compound; case; functional; remark; result
β-Si3N4(0001) functionalized with NH2 at 6.0/nm² and NH at 6.0/nm²; band of the Si-N stretch of NH bonded to Hf and Si (one mode per cell) at the reacting site after the step N-H* + Hf(MeCp)2Me(OMe) → N-Hf(MeCp)2(OMe)* + CH4, 1.5 nm² surface cell; rev-vdW-DF2; "such values missed their lab check in r2SCAN+rVV10; the product may have lower forms"; harmonic wavenumber 852 cm-1
Br adsorbed on clean Rh(111), coverage 1.3 nm⁻²; 0.75 nm² supercell; r2SCAN+rVV10; "from a provisional projection; its electronic state is in doubt; r2SCAN+rVV10's magnetism here may be an artefact"; "mean ICOHP of the intact back bonds to Rh before the modification (surface Rh bonded to 1 Br of the added atoms) -1.27 eV; mean ICOHP of the intact back bonds to Rh after the modification (surface Rh bonded to 1 Br of the added atoms) -1.18 eV"